{"compound": "stannite-type Ag₂ZnSnS₄", "system": "biaxial ε∥ = +1.5%, (001) plane", "method": "CAM-B3LYP", "lowest Γ-point phonon frequency excluding acoustic modes (imaginary reported as negative) [cm^-1]": 55.75}
{"compound": "Ba₂AgAu₄Sb₃", "space_group": "P4̄m2", "method": "vdW-DF-cx", "computed energy gap [eV]": 0.00}
{"compound": "CdZn5O6", "space_group": "P31m", "method": "PET-MAD-S 1.6+D3(BJ) (machine-learned potential)", "lattice thermal conductivity (κxx + κyy + κzz)/3 at 300 K [W m⁻¹ K⁻¹]": 15.06, "κL perpendicular to c at 300 K [W m⁻¹ K⁻¹]": 14.29, "lattice thermal conductivity κL along c at 300 K [W m⁻¹ K⁻¹]": 16.61, "direction-averaged lattice contribution to the thermal conductivity at 300 K with every element isotopically pure [W m⁻¹ K⁻¹]": 16.08}
{"compound": "TiRuCu", "space_group": "I4mm", "method": "optB88-vdW", "heat of formation [eV atom⁻¹]": -0.27}
{"compound": "TiSeTe", "space_group": "P3̄m1", "method": "rev-vdW-DF2", "density of states within about 0.2 eV of the Fermi energy [states/eV per atom]": 0.452}
{"compound": "Cu₄Ag₄Ge", "space_group": "I4/mmm", "method": "r2SCAN", "density of states within about 0.4 eV of the Fermi energy [states/eV per atom]": 0.271, "highest zone-center phonon frequency of the computed cell [cm^-1]": 190.9, "mixing energy relative to Cu₈Ge and Ag₈Ge in the I4/mmm structure [meV atom⁻¹]": 117.8}
{"compound": "Cd₂HgBe₂S₅", "space_group": "R3m", "method": "r2SCAN", "remark": "without LO-TO splitting", "highest optical phonon frequency at Γ [cm^-1]": 636}
{"compound": "Ti₂ZrNi₄Sb₄", "space_group": "I4̄2m", "system": "sheared by +4.5% between the [100] and [001] axes", "method": "HSE06", "computed energy gap [eV]": 0.90}
{"compound": "ordered Ta₀.₅Nb₀.₅Mo₂", "space_group": "P3̄m1", "method": "PET-OMat-S (machine-learned potential)", "compression modulus [GPa]": 229}
{"compound": "Ag₂MgGeSe₂Te₂", "space_group": "C2", "system": "fixed Ag₂CdGeSe₂Te₂ cell", "method": "evGW0@r2SCAN", "computed energy gap [eV]": 1.00}
{"compound": "SrMn₂Cl₆", "space_group": "P3̄1m", "method": "r2SCAN", "average volume per atom [Å³ per atom]": 25.8}
{"compound": "TiHfCN", "space_group": "I4̄m2", "method": "WC", "average volume per atom [Å³ per atom]": 10.9}
{"compound": "Sc₂InSe", "space_group": "R3̄m", "method": "r2SCAN+SOC", "average volume per atom [Å³ per atom]": 22.4}
{"compound": "BeAl₂Te₃Se", "space_group": "P1", "system": "uniaxial strain ε = +1.5% along [100]", "method": "PBEsol", "remark": "without LO-TO splitting", "highest optical phonon frequency at Γ [cm^-1]": 468}
{"compound": "Ag₂TeI₆", "space_group": "P3̄1m", "method": "rVV10", "lowest Γ-point phonon frequency excluding acoustic modes (imaginary reported as negative) [cm^-1]": 12.07}
{"compound": "Ba₂LaTaO₆", "space_group": "R3̄", "system": "+2.4% [11̄00] uniaxial strain, lateral dimensions fixed", "method": "ωB97X", "computed energy gap [eV]": 10.11}
{"compound": "CuAl3", "space_group": "P21/m", "method": "r2SCAN", "computed energy gap [eV]": 0.00}
{"compound": "Cs2Cu2Cl2IBr", "space_group": "Amm2", "method": "r2SCAN", "electron effective mass [m_0]": 0.33}
{"compound": "LiNbIrIn", "space_group": "F4̄3m", "method": "HSEsol", "computed energy gap [eV]": 1.10}
{"compound": "Y₂RuZn", "space_group": "P4/mmm", "method": "HSE06", "heat of formation [eV atom⁻¹]": -0.47}
{"compound": "TiCrIr₆", "space_group": "P4/mmm", "method": "revTPSS", "density of states within about 0.4 eV of the Fermi energy [states/eV per atom]": 0.743, "near-EF spin polarization [%]": 28.35, "maximum site-projected spin moment [μB]": 1.533}
{"compound": "NaLi₂BiBr₆", "space_group": "R3̄", "system": "biaxial ε∥ = +2.25%, (0001) plane", "method": "r2SCAN", "average volume per atom [Å³ per atom]": 30.0}
{"compound": "ordered Sc₂Se₂Te₀.₅S₀.₅", "space_group": "C2/m", "method": "r2SCAN", "reciprocal of the direction-averaged inverse hole effective mass [m_0]": 0.352, "highest zone-center phonon frequency of the computed cell [cm^-1]": 306.3, "mixing energy relative to Sc₂Se₂Te and Sc₂Se₂S in the Immm structure [meV atom⁻¹]": 28.07}
{"compound": "hexagonal ZnTe", "space_group": "P6₃mc", "experiment": "ZnTe (F-43m): thermal conductivity 0.18 W/(cm K) (300 K, lattice part)", "method": "PBEsol", "remark": "doubtful: two programs disagree under PBEsol", "lattice thermal conductivity κL along c at 300 K [W m⁻¹ K⁻¹]": 18.73}
{"compound": "ordered Si₀.₇₅Ge₀.₂₅C", "space_group": "P4̄3m", "method": "PBEsol", "remark": "doubtful: two programs disagree under PBEsol", "direction-averaged lattice contribution to the thermal conductivity at 300 K with every element isotopically pure [W m⁻¹ K⁻¹]": 279.6}
{"compound": "In2Al4N3P3", "space_group": "Cm", "method": "r2SCAN", "electron effective mass [m_0]": 0.25}
{"compound": "YIrAl", "space_group": "P-62m", "method": "PBEsol", "lattice constant a [angstrom]": 6.939, "ρ [g/cm³]": 9.123, "mean nearest-neighbor separation [angstrom]": 2.721}
{"compound": "BaZnGa", "space_group": "P4/nmm", "method": "PBEsol", "ρ(300 K) [μΩ cm]": 73.7}
{"compound": "Sr₃Ga₂SnGe", "space_group": "Imm2", "method": "MS-PBEl", "average volume per atom [Å³ per atom]": 29.9}
{"compound": "SrAg2GaSi", "space_group": "I4mm", "method": "PBEsol", "density of states within about 0.2 eV of the Fermi energy [states/eV per atom]": 0.382, "VRH shear modulus G [GPa]": 33.93, "aggregate Young's modulus Y (VRH) [GPa]": 88.33, "stiffness matrix element C11 [GPa]": 130.5, "stiffness matrix element C12 [GPa]": 24.67, "stiffness matrix element C13 [GPa]": 60.45}
{"compound": "VAu₄", "space_group": "I4/m", "method": "PBEsol+DMFT", "remark": "not the ground state", "largest persistent d-electron local moment in the paramagnet [μB]": 2.770, "instantaneous d-shell moment (maximum over sites) [μB]": 3.094}
{"compound": "Zr₂MoSe₃Te₃", "space_group": "P3m1", "method": "rVV10", "average volume per atom [Å³ per atom]": 26.8}